Computed values

Within r2SCAN+rVV10, an m-HfO2 (011) slab in vacuum (P21/c, 8 cation layers) (after adsorption of 5 H2O per 37 Å² on each of the two surfaces) (remark: not checked against measurements; some molecules are loosely bound and turn easily; sensitive to the arrangement of H) is found to have an ionisation energy change ΔIE from the bare film (bulk band-edge reference, two-face average) of -0.58 eV. An unsupported nanowire of diameter 1.28 nm with its axis along [110], made of Al3Hf (#139) (D0_22, 42-atom repeat unit (Al31Hf11)) was studied in PBEsol on rescaled r2SCAN geometries, where its g(EF), electronic density of states per atom at the Fermi level equals 0.636 states/(eV atom). Within harmonic transition-state theory on rev-vdW-DF2, the elementary step HCOOH* → COOH* + H* on CO-covered Rh(211) with 9.4 preadsorbed CO per nm² (1.07 nm² surface supercell) (remark: this method missed its lab check on clean surfaces' barriers; the barrier may be too high, as the path starts above the reactants' lowest state; any barrier to entering the layer is left out) is found to have a log10 of the reactive sticking coefficient at 300 °C, neglecting site blocking by the layer of -5.7. Within r2SCAN on HSE06 geometries, a substitutional Mg atom adjacent to a substitutional Ge atom in cubic diamond (C) (charge +1, spin 1/2, about Cs symmetry, nucleus: Mg with 9 C at 1.83 to 2.12 Å and 1 Ge at 2.25 Å, part of the defect, 1.86 Å from the atom with the most spin) is found to have a ²⁵Mg NQCC of -11.1 MHz and a Voronoi atomic spin population ρ of 0.026 electrons. gaseous HfCl2 (name: hafnium dichloride) was studied in G0W0@ωB97X-D3(BJ)//ωB97X-D3(BJ) (remark: not checked against measurements), where its EB of occupied level 7 (numbered from the HOMO, degenerate levels grouped) equals 25.0 eV. An In atom (bonded to 6 O at 2.15 to 2.24 Å) in amorphous oxide of In and Ga in the atomic ratio 3:1 (defect-free quenched configuration #6) was studied in HSE06 on r2SCAN geometries (remark: such values missed their lab check, which had only other elements; a learned potential made the glass), where its ¹¹⁵In quadrupolar coupling constant C_Q equals 142 MHz. the product complex of the gas-phase ligand exchange Sc(Me-amd)Cp2 + SiH2Cl2 → ScCp2Cl + SiH2ClN(C(CH3)(NCH3))(CH3) (singlet; Me-amd: N,N'-dimethylacetamidinate) was studied in ωB97X-D3(BJ), where its relative entropy at 298 K and 1 bar (vs. separated reactants) equals -210.9 J/(mol K) and its Hirshfeld fragment charge (first reactant) equals 0.23 e. the dissociation of SiH3N(C(CH3)(NCH3))(CH3)* into Me-amd* and SiH3* on Co/Si-terminated CoSi2(110) (Me-amd: N,N'-dimethylacetamidinate) was studied in RPBE//rev-vdW-DF2 (remark: it probably has a faster way to split; DFT didn't follow the whole path), where its apparent activation energy relative to the gas-phase reactant equals 0.66 eV. Within optB88-vdW//rev-vdW-DF2, the reaction SiHI2* → SiHI* + I* on Si-terminated HfSi(210) (axes b < c < a) (remark: the same calculation in rev-vdW-DF2 missed its lab check; an adsorbate has partly split) is found to have an energy barrier for the surface reaction from the adsorbed initial state of 0.12 eV. Within HSE06 ΔSCF on r2SCAN geometries, a Zn atom (neighbours O at 1.96, 1.96, 2.03 and 2.14 Å; nearest metal Zn at 2.88 Å) in amorphous oxide of Ga and Zn in the atomic ratio 1:5 (defect-free quenched configuration #7) (remark: not checked against measurements; a learned potential made the glass) is found to have a Zn 2p BE shift vs. mean Zn BE of the defect-free film of 0.18 eV. Within ωB97M-V/SMD//B3LYP-D4, the aqueous cleavage of the Si-Si bond of SiF3-SiH2F (a cluster model of silicon) by HF2⁻ (3 further explicit waters, etchant at 1 mol/L, associative path) (remark: this method missed its lab check; the change with temperature is unreliable) is found to have an overall free-energy barrier ΔG‡ (80 °C, largest climb from the reactants or any earlier minimum) of 55.9 kJ mol⁻¹ and a log₁₀(k_TST/s⁻¹) per bond (80 °C, [etchant] = 1 M) of 4.6. Within r2SCAN on HSE06 geometries, vanadium substituting for Si adjacent to B substituting for C in 4H-SiC (#186) (4H polytype, charge -1, spin 1/2, on the quasi-cubic site of C and the quasi-cubic site of Si, about Cs symmetry, nucleus: B with 3 Si at 1.92 to 1.93 Å and 1 V at 2.00 Å, part of the defect, 2.0 Å from the atom with the most spin) (remark: a mean over unlike nuclei or directions; sensitive to the k-mesh; in a test radical the isotropic part was over 25% off the all-electron value) is found to have a ¹¹B Fermi contact term A_iso of -21.6 MHz and a dipolar hyperfine coupling T of ¹¹B (A∥ = a_iso + 2T) of 1.71 MHz. gaseous Co(CO)2(NO)(NH3) (name: amminedicarbonyl(nitrosyl)cobalt) was studied in ωB97M-V//ωB97X-D3(BJ) (remark: not checked against measurements; spin-contaminated), where its AEA (anion consists of loosely bound fragments) equals 0.85 eV. H interstitial defect in a low-density amorphous InGaZnO4 network (5.53 g cm⁻³) (mean over 5 sites with 2 In around the hydroxyl's O, Fermi level at the conduction band minimum, against ½H2) was studied in HSE06 (remark: a learned potential made the glass; not checked against measurements), where its ΔEf (charge +1) equals -0.68 eV. A Zn atom (bonded to 4 O; 3.57 Å from the defect) at an O vacancy with one H 2.2 Å away (charge -1; as H on metal; the missing O was bonded to 2 Ga and 2 Zn; the metals nearest to the vacant site are Ga at 1.4 Å, Ga at 1.6 Å, Zn at 2.1 Å, Zn at 2.6 Å and Zn at 2.7 Å) in amorphous Ga-Zn oxide (Ga:Zn = 1:1) was studied in r2SCAN (remark: not checked against measurements; a learned potential made the glass; metals trap two of the electrons; without the cell's charged background, about 0.2 eV higher per unit of positive charge; with the core hole its sign may differ), where its initial-state ΔBE(Zn 1s) vs. the Zn mean in the defect-free film equals -0.63 eV and its defect-induced initial-state shift in the Zn 1s binding energy of the same atom equals 0.51 eV. One triplet O2 molecule in Ta2O5 glass (at the transition state in the bottleneck of one cell, centered 2.19 Å from the nearest atom of the unperturbed glass, shortest contact O···O 2.29 Å) was studied in r2SCAN+rVV10 (remark: a learned potential made the glass; bonds of the glass change; the search can miss sites where the gas takes an electron or reacts; the gas only turns or shifts at the saddle; the top is approximate, as no saddle converged), where its guest harm. vib. freq. (highest, glass fixed) equals 1590 cm-1, its ω_harm of the guest (2nd highest mode, fixed host) equals 350 cm-1, its 3rd highest harmonic eigenfrequency of the guest with the glass immobilised equals 200 cm-1, its harmonic wavenumber ν̃ of the 4th highest guest mode in a rigid glass matrix equals 180 cm-1 and its harmonic wavenumber ν̃ of the 5th highest guest mode in a rigid glass matrix equals 150 cm-1. Ge at the Σ11 (113)[1-10] STGB in bcc Mo (solute on the roomiest Mo site, 0.99 nm² of boundary per solute atom) was studied in r2SCAN (remark: this method missed its lab check), where its segregation energy ΔE_seg from a bulk Mo substitutional site (negative if bound) equals -0.04 eV. An O atom (bonded to 3 Ga; 3.33 Å from the defect) at interstitial H (charge +1; as a hydroxyl; nearest metals Ga at 2.4 Å, Ga at 2.7 Å, Ga at 3.1 Å, Ga at 3.3 Å and Ga at 3.3 Å) in amorphous Ga2O3 was studied in LAK on r2SCAN geometries (remark: such values missed their lab check; a learned potential made the glass), where its ¹⁷O quadrupole coupling C_Q (eQV_zz/h) equals 4.55 MHz. An ordered monolayer of the phosphonic acid C12H27O3P (R-PO(OH)2 → RPO3H* + ½ H2, R = dodecyl) on bare (110)-oriented copper surface (3.72 molecules/nm², 1 per cell) was studied in BEEF-vdW on rev-vdW-DF2 geometries (remark: not checked against measurements), where its surface work function prior to functionalisation equals 4.66 eV. Within PBEsol, O at a vacancy of Si near Si on Ti's site in Ti5Si3 (#193) (one Ti(4d) atom replaced) (remark: not checked against measurements; probably only metastable against splitting into two defects) is found to have a formation energy relative to that of interstitial O next to a vacancy of Ti, vacancy on the 4d Ti site of -0.39 eV. a substrate-free TiO2 film (tetragonal rutile, P42/mnm) with (110) orientation and 6 layers of cations (2 × 1 lateral supercell, no passivation, Al_Ti ×1 and F_O ×1 per 38 Å² cell, dopants in the mid-slab layers) was studied in r2SCAN+rVV10 (remark: not checked against measurements; the k-mesh can miss a band edge), where its ionization potential (IP) at the face with the higher vacuum level equals 7.70 eV, its ionization energy (IE) on the side with the lower vacuum energy equals 7.49 eV, its electron affinity χ on the side with the higher vacuum level equals 5.52 eV, its electron affinity Eea of the termination with the lower vacuum energy equals 5.32 eV and its theoretical bandgap energy (counting any surface states) equals 2.2 eV. N substituting for S in sphalerite (ZnS) (net magnetization 0 μB (q = +1), 1 μB (q = 0)) was studied in DD-r2SCAN (remark: it has rearranged away from the named sites), where its mass-weighted structural difference ΔQ = (Σ mi ΔR_i²)^½ between charge states +1 and 0 equals 10.37 amu^½ Å and its maximum displacement of any atom between the q = +1 and q = 0 geometries equals 1.00 Å. An ordered monolayer of the carboxylic acid C7HF5O2 (R-COOH → RCOO* + ½ H2, R = pentafluorophenyl) on bare TiN(100) was studied in BEEF-vdW on rev-vdW-DF2 geometries (remark: not checked against measurements; a small difference, which magnifies errors), where its grafting energy per additional molecule between grafting densities of 2.80 and 3.20 nm⁻² (negative = favourable) equals -2.5 eV and its grafting energy per additional molecule between grafting densities of 3.20 and 3.74 nm⁻² (negative = favourable) equals -3.5 eV. An In atom (bonded to 6 O at 2.11 to 2.49 Å) in amorphous oxide of In and Zn in the atomic ratio 5:1 (defect-free quenched configuration #5) was studied in HSE06 on r2SCAN geometries (remark: such values missed their lab check, which had only other elements; a learned potential made the glass), where its ¹¹⁵In quadrupolar coupling constant C_Q equals 205 MHz. Within TASK on r2SCAN+rVV10 geometries, a shorted capacitor of polar (Pca21) ZrO2 (001) between C-ended TaC(111) electrodes (8 cation planes thick, rock-salt TaC strained to fit the film, abrupt single-domain model, polarization counted from cubic fluorite) (remark: not checked against measurements; an electrode reconstructed) is found to have an out-of-plane electric field in the film (negative when opposite to the polarization) of 2.0 MV/cm. Within r2SCAN on HSE06 geometries, N substituting for As adjacent to a Ga antisite on the As site in GaAs (charge +1, spin 1/2, about C1 symmetry, nucleus: As with 4 Ga at 2.44 to 2.46 Å, 4.06 Å from the atom with the most spin) (remark: the isotropic part lacks core polarization; in a test radical the isotropic part was over 25% off the all-electron value) is found to have an isotropic part of the ⁷⁵As hyperfine interaction of 28.2 MHz and a ⁷⁵As anisotropic hyperfine constant b (A∥ = a + 2b) of 13.6 MHz. Within r2SCAN, an O atom (neighbours Ga at 1.85 Å (which has 4 O), Ga at 1.87 Å (4 O), In at 2.28 Å (6 O); 2.34 Å from the defect) at an O vacancy holding one H (charge +1; as H on metal; the missing O was bonded to 1 In and 2 Ga; nearest metals Ga at 1.9 Å, In at 2.3 Å, Ga at 2.5 Å, Ga at 2.8 Å and Ga at 3.5 Å) in amorphous oxide of In and Ga in the atomic ratio 1:2 (remark: such values missed their lab check; a learned potential made the glass) is found to have a ¹⁷O quadrupole coupling C_Q (eQV_zz/h) of 5.60 MHz and a quadrupolar asymmetry parameter ηQ of 0.74. Within r2SCAN+rVV10, the hydroxylated monoclinic ZrO2(001) surface bearing 7.5 bridging OH/nm², after 3.7 OH/nm² were substituted by F (surface unit cell of 1.07 nm²) is found to have a ΔV_vac relative to the unmodified surface, referenced to the bulk-like potential in the slab interior of 0.73 eV. the B2H6/GaN(10-10) adsorption system with a bare substrate (molecularly adsorbed at 1.01 per nm²) was studied in ωB97M-V//r2SCAN+rVV10 (remark: not checked against measurements; at best metastable, as a reacted form is lower in r2SCAN+rVV10), where its E_ads (negative for stable adsorption) equals -0.66 eV. the second transition state in the aqueous cleavage of the Si-H bond of SiH(OH)2-H by OH⁻ (3 further explicit waters, etchant at 1 mol/L, associative path; at this point: Si-H breaks) was studied in B3LYP-D4/C-PCM, where its Si(central)–H(leaving) bond length equals 2.121 Å and its imaginary frequency (absolute value) equals 269 cm-1. an H atom in an interstitial position near the boundary between orthorhombic HfO2(100) and amorphous Al2O3 (0.2 Å into the amorphous Al2O3 from interface 1, bonded to 1 O at charge +1, bonded to 2 Al at charge -1, Fermi level at the VBM of orthorhombic HfO2, against H2 molecules) was studied in HSE06 (remark: one site in one model; its depth differs with its charge; not checked against measurements), where its ΔEf, charge state -1 equals 4.93 eV. Within r2SCAN, a Ga atom (with a share of the trapped electrons; neighbours O at 1.90, 1.94 and 1.95 Å; nearest metal Zn at 2.49 Å; 1.61 Å from the defect) at an O vacancy with one H 3.6 Å away (charge -1; as H on metal; the missing O was bonded to 3 In and 1 Ga; the metals nearest to the vacant site are Zn at 1.5 Å, Ga at 1.6 Å, In at 2.5 Å, Zn at 2.8 Å and Zn at 3.5 Å) in amorphous InGaZnO_x (In/Ga/Zn molar ratio 3/1/2) (remark: such values missed their lab check; a learned potential made the glass; it may ionize in a larger cell; metals trap two of the electrons, and in HSE06 such forms are almost never as stable as charge +1) is found to have a C_Q (e²qQ/h) of ⁷¹Ga of -17.4 MHz and a quadrupolar asymmetry parameter ηQ of 0.42.